DFT results

Crystal  Symmetry  Method  Formation energy [eV per atom]
CsCuSe₃V  Cmc2₁  r2SCAN meta-GGA  -0.92
F₆NaRe  Fm3̄m  r2SCAN meta-GGA  -2.58
Li5Tl3Br12  P-1  r2SCAN+rVV10  -1.17
La2Ti3O9  P-3m1  r2SCAN meta-GGA  -3.52